r2SCAN predicts that TiMo2Pt2Al4 (C222) (at 4 GPa) has a density of states within about 0.2 eV of the Fermi level of 0.797 states/eV per atom.
r2SCAN+D3(BJ) predicts that 1T-hafnium(IV) telluride (under +2.25% shear between [1-100] and [11-20]) has a density of states within about 0.2 eV of the Fermi level of 0.164 states/eV per atom, a mean Fermi velocity of 3.730 10⁵ m/s, an energy relative to the unstrained cell of 1.619 meV/atom and a shear stress of 0.757 GPa.